Calculations on the (010) surface of Ge2SiN4 (space group P21/m) (7.6 Å film) with GGA-PBEsol yield an ionisation energy of 5.94 eV.

With MACE-MPA-0 (machine-learned potential), we obtain for a neutral vacant S site (site 1 of 4) in HfSSe (space group P3m1) (36-atom host supercell, chemical potentials taken from the elemental phases) (remark: doubtful: it includes the strain energy of another functional's geometry) a formation energy of 3.18 eV.

Calculations on ScCu2InO4 (space group P-3m1) with MACE-MPA-0 (machine-learned potential) yield a bulk modulus B_0 of 123 GPa.

With DFT-LDA, we obtain for neutral P on the Ge site in chalcopyrite zinc germanium phosphide (space group I-42d) (32-atom host supercell, chemical potentials taken from the elemental phases) (remark: doubtful: it includes the strain energy of another functional's geometry) a formation energy of 1.28 eV.